First-principles data

1. hexagonal trifluorophosphine (PF₃) (P6₃mc): rev-vdW-DF2 mean atomic volume 18 Å^3/atom